First-principles data

r2SCAN meta-GGA gives tetragonal Sr2PdAu3Ge4 in P-4m2 a d_NN(Au–Ge) of 2.56 Å, a d_NN(Pd–Ge) of 2.58 Å and a d_NN(Sr–Au) of 3.42 Å.